Calculated properties

[r2SCAN+U] Sr2VF7 (P21/c, monoclinic): B_0 = 81 GPa
[DFT-HSE06] BaCdS2 (Pnma, orthorhombic): calculated bandgap = 2.64 eV
[DFT-HSE06] LiCaBrCl2 (P21/m): calculated minimum direct band gap = 6.53 eV, calculated band-gap energy (incl. SOC) = 6.35 eV
[DFT-HSE06] Cs2VTe2Se (C2/m, monoclinic): highest V on-site moment magnitude within atom-centered spheres = 0.87 μB
[DFT-r2SCAN] Mg2Rh3Ir3B4 (Pm): plasma energy = 4.06 eV, RMS Fermi velocity = 6.66 ×10⁵ m/s, ρλ = 20.4 ×10⁻¹⁶ Ω m², ω_p,min = 3.75 eV, maximum plasma frequency = 4.23 eV, ρλ product along the best axis = 18.9 ×10⁻¹⁶ Ω m²
[r2SCAN+U+rVV10] Cs2VI5 (Fmm2, orthorhombic): distance to the convex hull = 62 meV per atom, D_calc = 4.20 g/cm3, formation energy per atom including spin-orbit coupling = -1.147 eV atom⁻¹
[DFT-r2SCAN] LaMg11Cu (C2/m): ρ × λ (worst axis) = 28.0 ×10⁻¹⁶ Ω m²
[DFT-r2SCAN] MgRuB (Cmcm, orthorhombic): wavelength of the dip in reflectivity = 650 nm, dip reflectance = 33 %